orthorhombic ZrTiO4 (Pmma, #51), +1.5% axial strain in the [010] direction / GGA-PBEsol / maximum distance from Zr to its first-shell neighbors 2.188 Å / mean ε_trans -0.512 %
orthorhombic ZrW2TiSi4 (Pmm2, #25), biaxially strained by +0.5% in the (100) plane / DFT-LDA / maximum distance from Zr to its first-shell neighbors 2.975 Å / out-of-plane strain ε⊥ for the (100) orientation -0.443 %